Calculated properties

Task: estimate the optB88-vdW result for C1 Si1 in P3m1, #156.
Answer: density of states within about 0.2 eV of the Fermi level 0.252 states/eV per atom

Q: What does r²SCAN give for S8 Sn3 Ti1 in R-3m, #166 (-1% [1-100] uniaxial strain)?
A: The energy relative to the unstrained cell is 0.559 meV/atom and the uniaxial stress, positive in tension is -0.712 GPa.

Q: What does PBE0@PBE give for Pb4Zn2SeTe5 in Pm (-1% uniaxial strain along [100])?
A: The calculated smallest direct gap is 2.077 eV.

Task: estimate the SevenNet-0 (machine-learned potential) result for As1 Au1 Li2 Te4 in P-42m, #111 ((110) in-plane biaxial strain of -1.6%).
Answer: volume 30.7 Å³ per atom

Measurements on ZnS (F-43m) find a band gap of 3.54 eV (β, 300 K).
Task: estimate the GW (G0W0 from PBE) result for zinc-blende ZnS in F-43m.
Answer: calculated band gap 3.32 eV

Task: estimate the PBEsol result for In2 O1 in Pn-3m, #224 (remark: without LO-TO splitting).
Answer: highest zone-center phonon 320 cm⁻¹

Q: What does rVV10 give for Ga1 S1 Se1 Tl1 in P-6m2, #187 (+3% [11-20] uniaxial strain)?
A: The energy relative to the unstrained cell is 3.776 meV/atom and the uniaxial stress, positive in tension is 1.449 GPa.

Task: estimate the PBEsol result for Sn2GeSi in P-4m2 (at 6 GPa).
Answer: change in volume -8.232 %